- GaInN2 (Pc, No. 7): r²SCAN lattice parameter a 6.441 Å, cell length b 5.802 Å, lattice parameter c 6.379 Å
- SnAlPt5 (P4/mmm, No. 123): GGA-PBEsol density of states within about 0.4 eV of the Fermi energy 0.512 states/eV per atom
- (010) Ga4BNP4 surface (Cm, No. 8), 7.2 Å thin film: HSE avg. NN distance rNN 2.010 Å, slab thickness d between the centres of the outermost atoms 6.189 Å, minimum interatomic distance 1.424 Å
- zinc-blende InAs (F-43m), Na substituting for In, 1 in 16: mBJ (remark: doubtful: the moment doesn't fit the electron count, so bands are partly filled on this k-mesh) net μ_spin per cell 0.889 Bohr magnetons, maximum atom-resolved spin moment 0.094 Bohr magnetons
- GaIn2Sc5N8 (Cm, No. 8): HSE calculated largest spacing between adjacent energy levels near the Fermi level 2.352 eV, calculated energy gap between occupied and unoccupied states 2.352 eV
- (110) AgAuTiMg surface (F-43m, No. 216), 9.1 Å thin film: r2SCAN+rVV10 WF 4.22 eV
- ErSF (P4/nmm): r²SCAN (remark: not the ground state) total magnetic moment per atom 1.00 μB per atom
- GaInP2 (P3m1, No. 156), neutral Ga-on-P antisite defect (next to 1 Ga and 3 In), relative to the pure elements, supercell of 36 atoms: r²SCAN (remark: doubtful) E_form 2.39 eV
- ZrTi2NiSi4 (Pm), Hf substituting for Zr, 1 in 4: GGA-PBEsol substitutional energy 0.23 eV
- NbZrN (P4/nmm, No. 129): vdW-DF3-opt1 calculated Eg 0.00 eV
- BiIn2Ca (P4/mmm, No. 123), neutral native Ca interstitial, relative to the pure elements, supercell of 32 atoms: GGA-PBEsol (remark: doubtful) E_form 0.63 eV
- TlHf2C (P63/mmc, No. 194), substitutional Sn impurity at the Tl site, 1/8 substitution: HSE substitutional energy -0.63 eV
- AgAu4Pt (Cmmm, No. 65), neutral Au-on-Pt antisite defect, relative to the pure elements, supercell of 36 atoms: GGA-PBEsol E_form -0.17 eV
- MgB2C2 (Pnnm, No. 58), neutral native C interstitial, relative to the pure elements, supercell of 60 atoms: GGA-PBEsol (remark: doubtful) E_form 4.24 eV
- Sn2KS4 (Cm, No. 8): r²SCAN average electron effective mass 0.77 m_0
- SnAlGa5 (P4/mmm, No. 123), neutral Ga-on-Sn antisite defect, 28-site supercell: HISS density of states within about 0.4 eV of the Fermi energy 0.334 states/eV per atom
- (110) Pb2Tl2Se3 surface (C2/m, No. 12), 8.2 Å thin film: r²SCAN VBM depth below vacuum 4.78 eV
- Cr5B2Ge (I4/mcm, No. 140), neutral Ge-on-B antisite defect, relative to the pure elements, supercell of 32 atoms: r²SCAN E_form 3.00 eV
- (11-20) Al2Co3Ti2 surface (R3m, No. 160), 4.1 Å thin film: GGA-PBEsol density of states within about 0.2 eV of the Fermi energy 1.161 states/eV per atom, DOS spin polarization near EF -16.46 %, maximum atom-resolved spin moment 1.417 Bohr magnetons
- PtMo5Nb6 (Immm, No. 71): LDA density of states within about 0.4 eV of the Fermi energy 0.620 states/eV per atom
- (100) CuNiYSi2 surface (I-4m2, No. 119), 7.9 Å thin film: r²SCAN density of states within about 0.2 eV of the Fermi energy 0.600 states/eV per atom
- Bi3Au2 (P63/mmc, No. 194), neutral H in an interstitial position, 30-atom supercell, Au-rich conditions: WC (remark: doubtful: it includes the strain energy of another functional's geometry) E_form 0.63 eV
- Al3GaPt4Sr2 (P-4m2, No. 115), neutral Pt-on-Al antisite defect (4-fold site), 30-site supercell: HSE density of states within about 0.4 eV of the Fermi energy 0.358 states/eV per atom
- GaIn3N4 (P-4m2, No. 115), neutral native N interstitial, relative to the pure elements, supercell of 32 atoms: GGA-PBEsol E_form 3.50 eV